a-As2Se3, reaction As-As + H2 → As-H + H-As of one molecule with one As-As bond, at one 2.54 Å bond picked for a low transition state, with the attacked As bonded to 2 Se and 1 As, and the leaving As to 2 Se and 1 As at angles of 84° and 99° to the bond, at the transition state by r2SCAN+rVV10 (remark: a learned potential made the glass; other bonds change too; the gap nearly closes, so one determinant may be unreliable) → internuclear distance r(As–As), attacked atom to leaving atom 4.38 Å, As–H distance (attacked atom to the molecule's attacking atom) 2.97 Å, internuclear distance r between the attacking and transferred H atoms of the molecule 0.76 Å, distance of the transferred hydrogen atom from the leaving arsenic atom 2.30 Å